crystal  space group  system  theory  remark  result  measured
FeCo6Al5  Cmmm, no. 65  -  r²SCAN  -  spin polarisation of the current, negative for the minority spin 0.00 %; lowest plasma frequency of any direction 1.57 eV; highest plasma frequency of any direction 4.31 eV; resistivity times mean free path 17.5 10⁻¹⁶ Ω m²; resistivity times mean free path, along the best axis 11.9 10⁻¹⁶ Ω m²; resistivity times mean free path, along the worst axis 70.5 10⁻¹⁶ Ω m²  -
La7Ir3  P63mc, no. 186  -  r²SCAN  -  density 8.70 g/cm³; energy above competing phases -5 meV/atom; cohesive energy 5.52 eV/atom; states at Fermi level 1.05 per eV per atom  -
Ti4VSi3  P-31m, no. 162  -  r²SCAN  the magnetic order is undecided  largest atomic moment 0.26 μB; magnetisation 0.03 T; size of the spin polarisation at Fermi level 9 %; lead of parallel spins over the best other order 1 meV per magnetic atom  -
tetragonal SiS2  I-42d  -  derived from HSE06, and from the study of self-trapping (r2SCAN, with the carrier's self-interaction removed), with any spin-orbit correction  -  calculated band gap, with any spin-orbit shift, less the depth of the self-trapped hole's level 3.71 eV  -
MnFe14Si  Cmmm  interstitial O  r²SCAN  -  binding energy of one added O atom 1.45 eV; volume that one added O atom takes up 10.8 Å³; change of the cell's net moment with one O atom added 1.68 μB  -
Hf2TiCo2Si3  Cmcm, no. 63  -  r²SCAN  -  bulk modulus 173 GPa  -
BiInS2  R-3m, no. 166  (10-17)-oriented surface  r2SCAN+rVV10  -  surface energy 0.35 J/m2  -
Rb16Fe15PtF48  Fmmm, no. 69  -  r2SCAN+U  -  volume 14.7 Å³/atom  -
FeNiSb4  P21/c  -  r²SCAN  -  calculated band gap 0.00 eV  -
Ba3Si6O12N2  P-3, no. 147  -  G0W0 with the Bethe-Salpeter equation (from r2SCAN)  estimated for the indirect exciton, with the direct one at 7.10 eV  calculated optical gap by G0W0 and the Bethe-Salpeter equation 6.84 eV  optical gap 5.25 eV (powder, Tauc plot with exponent 1/2, diffuse reflectance)
SrReN3  C2/c, no. 15  -  r²SCAN  -  volume 16.9 Å³/atom  -
Ta5Mo4Fe  P4/mmm, no. 123  -  r²SCAN  the magnetic order is undecided  largest atomic moment 1.82 μB; magnetisation 0.00 T; size of the spin polarisation at Fermi level 0.00 %; lead of parallel spins over the best other order -2 meV per magnetic atom  -